First-principles data

1. Ca₂Cu₃Ga [R3̄m, #166]: HSE06 K_0 57 GPa
2. MgGe₂ [R3̄m, #166]: r2SCAN K_0 60 GPa
3. ordered Hg₀.₅Mg₀.₅S [R3m, #160]: PBEsol K_0 59 GPa
4. Sn₃MgS₄ [Pm3̄m, #221]: PET-OMat-S (machine-learned potential) K_0 60 GPa
5. Be3HgS4 [P-43m]: HSE06 K_0 87 GPa
6. KInBiH [P3m1, #156]: r2SCAN+rVV10 K_0 22 GPa
7. ScTiNi [Pnma, #62]: SevenNet-l3i5 (machine-learned potential) (remark: doubtful: it relaxed to a cell whose proportions differ from the given one's by over 8%) K_0 107 GPa
8. VSnGe [P3112]: PET-OMat-S (machine-learned potential) K_0 121 GPa